Computed values

crystal	space group	case	method	remark	result
L10 NiCu	P4/mmm	dilute Ta solute	r2SCAN	it replaces Cu; with a chemical potential of 0.0 eV for the replaced atom	heat of solution with respect to the pure elemental solute -1.52 eV
Ga2TaNb2S6	R32	-	r2SCAN+rVV10	-	exfoliation energy 22.9 meV/Å²; energy cost per atom of exfoliating a layer 60 meV per atom; density of states D(E_F) of the free-standing layer 0.23 per eV per atom; Φ_monolayer 4.69 eV; layer thickness between outermost atomic planes 6.63 Å
BaF6Mn2	No. 162	(10-10) face, outermost layer half a plane of BaF2, subsurface Mn, from the bulk band edges	HSE06	-	ionization energy 6.32 eV
BaTe3 (barium tritelluride)	No. 113	(100) face, outermost layer Te, subsurface BaTe, from the bulk band edges	r2SCAN+rVV10	-	electron affinity χ 4.34 eV
ordered Hf0.5Zr0.5O2	No. 7	lanthanum-for-hafnium substitution paired with a strontium-for-hafnium substitution, alloy in an ordered configuration	HSE06	the host may rearrange around La_Hf–Sr_Hf(+1)	net magnetic moment of the defect with charge +1 2 μ_B
BaSb2Se4	No. 14	selenium-site vacancy, on the 4e position, fractional coordinates 0.23, 0.16, 0.57	r2SCAN+rVV10 with HSE06 band edges	further charges may be stable	(+1/+2) defect level above the top of the valence band 0.59 eV; (+1/+2) defect level below the bottom of the conduction band 1.05 eV; (0/+1) defect level above the top of the valence band 0.66 eV; (0/+1) defect level below the bottom of the conduction band 0.99 eV
olivine-type Mg2SiS4	Pnma	Ni on Mg's site, site 4a at 0 0 0, in the growth that favours it most	r2SCAN with HSE06 band edges	-	midgap formation energy 0.15 eV
CuSn2Zr	No. 129	(100) face, outermost layer CuSn2Zr, subsurface CuSn2Zr	r2SCAN	-	work function φ 4.28 eV
MgCdSe2	R3m	Cd on Se's site, site 3a at 0 0 0.88, in the growth that favours it most	r2SCAN+rVV10 with HSE06 band edges	-	midgap formation energy 2.06 eV
LaPdRh	No. 74	(001) face, outermost layer La, subsurface 2 Rh	r2SCAN	-	work function φ 2.12 eV
Hf5CN4	R-3m	(0001) surface, ending in Hf over C	r2SCAN	-	work function φ 4.60 eV
AgCuAl2Te4	I-4	F on Te's site	r2SCAN+rVV10 with HSE06 band edges	-	N_unpaired (q = +1) 0.00; N_unpaired (q = -1) 0.00; N_unpaired (q = -2) 1